Simulation summary

a-HfO₂ with a Pt₃Au overlayer | r2SCAN (remark: a learned potential made the glass) | electrode work function (WF) after interface cleavage 5.278 eV | rigid work of separation 1.127 J m⁻²
a-Al₂O₃ with a crystalline hafnium overlayer, interfacial oxygen 2 nm⁻² | r2SCAN (remark: a learned potential made the glass) | electrode work function (WF) after interface cleavage 4.107 eV | rigid work of separation 3.388 J m⁻²
a-HfO₂ with a MnSi₃ overlayer | r2SCAN (remark: a learned potential made the glass) | electrode work function (WF) after interface cleavage 4.714 eV | rigid work of separation 1.767 J m⁻²
a-HfO₂ with a crystalline Ta₃MoN₄ overlayer, interfacial oxygen 7 nm⁻² | r2SCAN (remark: a learned potential made the glass) | electrode work function (WF) after interface cleavage 6.821 eV
a-ZrO₂ with a Ru₃Rh overlayer | r2SCAN (remark: a learned potential made the glass) | electrode work function (WF) after interface cleavage 4.593 eV | rigid work of separation 1.867 J m⁻²
crystalline Zr3NbN4 on amorphous HfO2 with 7 O/nm² between them | r2SCAN (remark: a learned potential made the glass) | electrode work function (WF) after interface cleavage 4.951 eV
crystalline CuIr on amorphous HfSiO4 | r2SCAN (remark: a learned potential made the glass) | electrode work function (WF) after interface cleavage 5.219 eV | rigid work of separation 0.735 J m⁻²
crystalline Mo3ZrN4 on amorphous HfO2 with 2 O/nm² between them | r2SCAN (remark: a learned potential made the glass) | electrode work function (WF) after interface cleavage 4.777 eV | rigid work of separation 4.132 J m⁻²
a-ZrO₂ with a crystalline NiRu overlayer, interfacial oxygen 4.5 nm⁻² | r2SCAN (remark: a learned potential made the glass) | electrode work function (WF) after interface cleavage 5.901 eV | rigid work of separation 2.193 J m⁻²
a-ZrO₂ with a largely disordered AlCd overlayer | r2SCAN (remark: a learned potential made the glass) | electrode work function (WF) after interface cleavage 4.089 eV | rigid work of separation 1.628 J m⁻²
a-ZrO₂ with a GaPt overlayer | r2SCAN (remark: a learned potential made the glass) | electrode work function (WF) after interface cleavage 4.473 eV | rigid work of separation 1.314 J m⁻²
a-Al₂O₃ with a Pb₃Ta overlayer | r2SCAN (remark: a learned potential made the glass) | electrode work function (WF) after interface cleavage 3.918 eV | rigid work of separation 0.271 J m⁻²